HISS gives CdCrSi4O10 (P4/ncc) an atomic volume of 12.7 Å^3/atom.
PBEsol predicts that Ti2Ta5 (R-3m) (-1% uniaxial strain along [11-20]) has an atomic volume of 17.2 Å^3/atom.
r2SCAN gives IrPtCuAl6 (P4mm) an atomic volume of 16.9 Å^3/atom.
PBEsol predicts that BaCu2InS4 (I-42m) has an atomic volume of 21.6 Å^3/atom.